Simulation summary

LaBiAc2ThO4Te [P4mm, #99], temperature: 300; Boltzmann equation in PET-MAD, on a structure that the potential relaxed and DFT didn't; fractional contribution of the wave-like channel to κph at T = 300 K from the BTE using a machine-learning potential (MLP) 1.48 %; relative contribution of four-phonon processes to the scattering of heat-carrying modes at 300 K, from the Boltzmann transport equation with a machine-learned potential 9.0 %; phonon mean free path at 50% cumulative lattice thermal conductivity at 300 K (BTE, machine-learning potential) 37.3 nm; lattice thermal conductivity κa at 300 K (Boltzmann transport, ML potential) 9.54 W m⁻¹ K⁻¹; MLIP-based phonon thermal conductivity in the b direction at 300 K from Boltzmann transport theory 9.54 W m⁻¹ K⁻¹; lattice thermal conductivity along [001] at 300 K obtained by solving the BTE with MLIP force constants 2.22 W m⁻¹ K⁻¹